[optB88-vdW//rev-vdW-DF2] CH2CH(CH)O* + O* → CH2CH(C)O* + OH* step on the (111) surface of Mo (remark: the same calculation in rev-vdW-DF2 missed its lab check): Ea relative to separately adsorbed reactants = 1.20 eV